Computed values

* Pd lattice diffusion in face-centred cubic Rh: GGA-PBEsol (remark: the same calculation in r2SCAN missed its lab check) Em of the Pd–vacancy complex on Rh sites 2.00 eV
* bare MgO(100), reacted XeF2 (split into Xe (with no bond to the surface) and 2 × F (on Mg)), coverage 0.71 per nm²: r2SCAN on r2SCAN+rVV10 geometries (remark: other products may be lower) adsorbate-induced vacuum level shift relative to the adsorbate-free surface 0.49 eV
* monoclinic HfO₂ [P2₁/c], complex formed by a Hf vacancy and a S dopant on an O site, charge -1, spin 1/2, on the O site with 3 Hf at a mean 2.08 Å, about C1 symmetry, nucleus: Hf with 6 O at 1.96 to 2.24 Å and 1 S at 2.77 Å, 2.77 Å from the atom with the most spin: HSE06 (remark: this charge is never the stable one) spin density integrated over the atom's Voronoi cell 0.000 electrons, d contribution to the site's PAW-sphere spin magnetisation -0.005 electrons
* the gas-phase dissociative ionization e⁻ + Pt(MeCp)HMe2 → PtHMe2 + MeCp⁺ + 2 e⁻: B2GP-PLYP-D3(BJ)//ωB97X-D3(BJ) (remark: not checked against measurements; a ground state's spin is unsure) reaction threshold energy from thermochemistry at 0 K 11.52 eV
* Ga₂O₃ (amorphous), O atom (bonded to 3 Ga at 1.82 to 1.93 Å), non-defective cell, melt-quench realization 6: HSE06 on r2SCAN geometries (remark: such values missed their lab check; a learned potential made the glass) C_Q (e²qQ/h) of ¹⁷O 6.31 MHz
* rutile SnO₂, Ru dopant on a Sn site, charge 0, spin 1, about D2h symmetry, nucleus: Sn with 6 O at 2.06 to 2.07 Å, 3.7 Å from the atom with the most spin, mean of 4 alike: r2SCAN on HSE06 geometries spin density integrated over the atom's Voronoi cell 0.000 electrons
* zirconium at the asymmetric Σ9 (111)/(1̄1̄5)[11̄0] tilt boundary in face-centered cubic copper, 1 solute atom per 1.00 nm²: r²SCAN (remark: not checked against measurements) energy change on moving the solute from a substitutional site in bulk Cu to its most stable site on either fracture surface -0.60 eV
* non-crystalline In–Ga–Zn oxide with [In]:[Ga]:[Zn] = 2:1:3, Zn atom (neighbours O at 1.88, 2.00 and 2.08 Å; H at 1.62 Å; nearest metal In at 2.82 Å; 1.62 Å from the defect) at interstitial H (charge -1; as H on metal; nearest metals Zn at 1.6 Å, In at 1.9 Å, Zn at 2.4 Å, Zn at 2.5 Å and Ga at 2.9 Å): r2SCAN ΔSCF (remark: not checked against measurements; a learned potential made the glass; usually not the lowest form at this charge; without the cell's charged background, about 0.2 eV higher per unit of positive charge) Zn 2p core-level binding energy shift relative to the Zn average in the defect-free film 0.39 eV
* C2H4 adsorbed on W(110), with half a layer of O in threefold hollows (2×1), coverage 0.88 per nm², intact: vdW-DF2 (remark: not checked against measurements) E_slab+ads − E_slab − E_ads,free -0.36 eV
* cubic diamond (C), substitutional Ga, charge state 0, total spin 1/2, approximate point group C3v: PBEsol on HSE06 geometries combined contribution of all carbon atoms to the net spin magnetisation 0.93 electrons, combined contribution of all gallium atoms to the net spin magnetisation 0.07 electrons
* Cl on N's site in a stack of amorphous HfO2 and amorphous SiO2 between TiN(001) electrodes with 1.7 more O per nm², in the electrode's outer plane at interface 1 (with the amorphous HfO2), at a site bonded to 5 Ti, 8.6×10¹³ per cm²: GGA-PBEsol (remark: one site in one model; only its sign was checked against measurements) change in the barrier to electrons at the gate electrode (positive when the effective work function goes up) -0.10 eV
* Al(CH3)2Cl adsorbed on Al-terminated Al3Ti(110) precovered with 3.6 CH3CH(CH3)O per nm², 1.4 nm² cell: rev-vdW-DF2 (remark: this method missed its lab check on clean surfaces; the layer rearranges into a higher form than its reference, and a lower one may exist; an adsorbed state may be short-lived; an adsorbate has partly split; it binds differently on the clean surface) change in adsorbate binding energy from the clean surface (positive = weakened, negative = strengthened) 0.11 eV